[Boltzmann equation in PET-MAD (on a structure that the potential relaxed and DFT didn't)] Mg₄PtO₆ (space group C2/m), temperature: 300, grain: 20: phonon MFP at 50% of cumulative κ_L at 300 K from the Boltzmann transport equation with an MLIP = 41.5 nm, orientationally averaged lattice thermal conductivity κ_lat with grain-boundary scattering (d = 20 nm, T = 300 K, ML potential, BTE) = 4.1 W/(m·K)
[Boltzmann equation in PET-MAD (on a structure that the potential relaxed and DFT didn't)] CuAl2SbTe2 (space group I-4m2), temperature: 300: phonon MFP at 50% of cumulative κ_L at 300 K from the Boltzmann transport equation with an MLIP = 171.9 nm